With DFT-r2SCAN, we obtain for PbHgS2 (space group P-4m2) a volume of 30.6 Å³/atom.
Calculations on Rb2Na2SeTe (space group P4mm) with DFT-PBEsol yield an elastic constant C33 of 29.34 GPa, an elastic constant C44 of 9.05 GPa, a Poisson's ratio (Hill average) of 0.274, a longitudinal speed of sound in a polycrystal of 3.032 km/s, a transverse speed of sound in a polycrystal of 1.692 km/s and an elastic Debye temperature of 174.2 K.
Calculations on Sn2Cu2NiAg3 (space group Amm2) with DFT-PBEsol (remark: without LO-TO splitting) yield a highest zone-center phonon of 195 cm-1.
Calculations on PbSc3 (space group P6_3/mmc) with DFT-r2SCAN (remark: without LO-TO splitting) yield a highest zone-center phonon of 238 cm-1.